First-principles data

HISS predicts that YV$_{2}$Ga$_{2}$ [I4/mmm] (pressurized to 5 GPa) has a theoretical energy band gap of 0.0 eV.